First-principles data

Crystal  Symmetry  System  Theory  Remark  Result
C5 Nb4 Ta1  R3̄m  neutral vacant niobium site (site 1 of 2), 40-atom cell, μ_i = μ_i(pure element)  HSE  doubtful: it includes the strain energy of another functional's geometry  defect formation energy 5.0 eV
Ir1 O5 Sr1 Zn1  C2/c  -  PBEsol+U  -  density of states within about 0.4 eV of the Fermi level 0.582 states/eV per atom; spin polarisation near the Fermi level -6.55 %; largest spin moment on one atom 0.839 μB